[WC] Nb2VMo in F-43m, (110) surface, 4.5 Å film (remark: doubtful: it includes the strain energy of another functional's geometry): surface energy = 2.63 J/m2
[PET-OMat-S (machine-learned potential)] (100) MnNbLaGe2 surface in I-4m2, tetragonal, thickness t = 4.0 Å: surface energy = 1.41 J/m2
[TM] (10-10) Al2Ir surface in P-62m, hexagonal, thickness t = 12.3 Å (remark: doubtful: it includes the strain energy of another functional's geometry): surface energy = 2.25 J/m2
[r²SCAN] (001) CdRb2O2 surface in Pbcn, orthorhombic, thickness t = 6.3 Å: surface energy = 0.30 J/m2